DFT results

Crystal & Symmetry & Theory & Self-trapped hole level depth [eV] & Self-trapped hole (STH) binding energy [eV] \\
\hline
rhombohedral La3RhO6 & #148 & r2SCAN & 1.29 & 0.61 \\